Computed values

r2SCAN meta-GGA predicts that Pd4ZnCuAl2 in Cmmm has a formation energy per atom of -0.69 eV per atom.

PBE0 gives AgInI₄ in I-4 a calculated energy gap of 3.86 eV.